Computed values

Q: What does SevenNet-l3i5 (machine-learned potential) give for Si2Ge3C [Imm2, #44] (remark: doubtful: it relaxed to a cell whose proportions differ from the given one's by over 8%)?
A: The G_VRH is 29.45 GPa, the E_Hill is 77.88 GPa, the maximum zone-centre vibrational frequency of the computational cell is 521.4 cm^-1, the ΔE_mix vs. Imm2 Si5C and Imm2 Ge5C is 98.25 meV atom⁻¹, the Hill-averaged Poisson ratio is 0.322 and the theoretical Vickers hardness (H_v, empirical model) is 4.447 GPa.

Q: What does LDA give for ordered AlAs0.25Sb0.75 [Pmm2, #25]?
A: The calculated E_g is 0.8 eV.

Q: What does LDA give for TiV2SiC4 [P3m1, #156]?
A: The electronic density of states near the Fermi level (within about 0.2 eV) is 0.404 states/eV per atom.

Task: estimate the PET-OMAD-S (machine-learned potential) result for Heusler VFe2Ga.
Answer: atomic volume 11 A^3/atom

Q: What does SevenNet-l3i5 (machine-learned potential) give for Mn6N [P-31m, #162] (+1.6% biaxial strain in the (0001) plane, other dimensions held) (remark: without LO-TO splitting)?
A: The maximum zone-center phonon frequency (no LO-TO splitting) is 713 cm^-1.

Q: What does r²SCAN give for Co2VSi3 [P-4m2]?
A: The formation energy is -0.4 eV atom⁻¹.

Task: estimate the r²SCAN result for TiNb2Mn3 [P4/mmm] (+1% uniaxial strain along [100], other dimensions held).
Answer: mean nearest-neighbour distance 2.622 Å, smallest first-neighbour distance of manganese 2.615 Å and maximum first-shell bond length around manganese 2.648 Å

Task: estimate the PBEsol result for wurtzite MgSe [P63mc] (+1.5% biaxial strain in the (11-20) plane, other dimensions held).
Answer: calculated E_g 2.4 eV
When unstrained MgSe (zincblende, F-43m) is measured, the band gap is 4.0 eV.

Task: estimate the HSEsol result for YAu2Ge2 [I4/mmm, #139] (at 6 GPa).
Answer: atomic volume 18 A^3/atom

Task: estimate the PET-OMat-S+D3(BJ) (machine-learned potential) result for Cu2ZnGeTe4 [I-42m] (remark: without LO-TO splitting).
Answer: maximum zone-center phonon frequency (no LO-TO splitting) 226 cm^-1

Q: What does Stillinger-Weber (force field) give for ordered HgS0.625Te0.375 [P3m1, #156]?
A: The elastic stiffness coefficient c44 is 16.97 GPa, the Hill-averaged Poisson ratio is 0.359, the longitudinal acoustic velocity (polycrystalline average) is 3.094 km/s, the transverse sound velocity v_t of the polycrystalline aggregate is 1.450 km/s and the Debye temperature Θ_D from the average sound velocity is 160.2 K.

Q: What does r²SCAN give for NaCd2GaSe3S [Cm, #8]?
A: The formation energy is -0.9 eV atom⁻¹.

Q: What does r²SCAN give for YCuAs [P-6m2, #187]?
A: The 300 K lattice-scattering resistivity in the basal plane is 37.74 μΩ cm, the ρ_c (phonon-limited, 300 K) is 58.68 μΩ cm, the electron-phonon coupling strength λ is 0.510 and the conduction-electron mean free path at 300 K is 4.181 nm.

Task: estimate the PBEsol result for Ni2HfGe2 [I4/mmm, #139].
Answer: minimum optical phonon frequency ω_min at the Γ point (imaginary modes negative) 102.2 cm^-1, 300 K lattice-scattering resistivity in the basal plane 24.46 μΩ cm, ρ_c (phonon-limited, 300 K) 13.19 μΩ cm, electron-phonon coupling strength λ 0.391 and conduction-electron mean free path at 300 K 6.112 nm

Task: estimate the MACE-MPA-0 (machine-learned potential) result for CdHg2ZnS3Se [Pm, #6].
Answer: G_VRH 16.52 GPa, E_Hill 44.57 GPa, maximum zone-centre vibrational frequency of the computational cell 270.2 cm^-1, ΔE_mix vs. Pm Cd3ZnS3Se and Pm Hg3ZnS3Se 0.098 meV atom⁻¹, Hill-averaged Poisson ratio 0.349 and longitudinal acoustic velocity (polycrystalline average) 3.429 km/s

Task: estimate the r²SCAN+SOC result for ordered W0.5Mo0.5Ge2 [C2/m, #12].
Answer: atomic volume 15 A^3/atom

Task: estimate the PBEsol result for CdHg2ZnTeS3 [Amm2, #38] (+2.25% shear strain between [010] and [001]) (remark: without LO-TO splitting).
Answer: maximum zone-center phonon frequency (no LO-TO splitting) 287 cm^-1

Task: estimate the MACE-MPA-0 (machine-learned potential) result for Ga2Al2N3P [Cmm2, #35].
Answer: minimum optical phonon frequency ω_min at the Γ point (imaginary modes negative) 130.6 cm^-1

Q: What does GFN1-xTB (tight binding) give for Ge3Si7 [R3m] (+0.75% biaxial strain in the (0001) plane)?
A: The energy difference ΔE with respect to the unstrained lattice is 1.307 meV atom⁻¹ and the average of the two in-plane principal stresses (tension taken as positive) is 1.235 GPa.

Task: estimate the r²SCAN+rVV10 result for Rb6H4IBr [C2/m, #12].
Answer: atomic volume 32 A^3/atom

Task: estimate the PBEsol result for CsRbPbZn2S4 [Cm, #8].
Answer: longitudinal acoustic velocity (polycrystalline average) 3.338 km/s, transverse sound velocity v_t of the polycrystalline aggregate 1.911 km/s and Debye temperature Θ_D from the average sound velocity 213.0 K

Task: estimate the PBEsol result for BaFe2P2 [I4/mmm, #139].
Answer: calculated E_g 0.0 eV

Q: What does r²SCAN give for FrAu2CuSe2 [C2/m, #12] (-2% uniaxial strain along [010])?
A: The static relative permittivity is 7.

Task: estimate the PBEsol result for Ag2InGaTe4 [I-42m, #121].
Answer: formation energy -0.2 eV atom⁻¹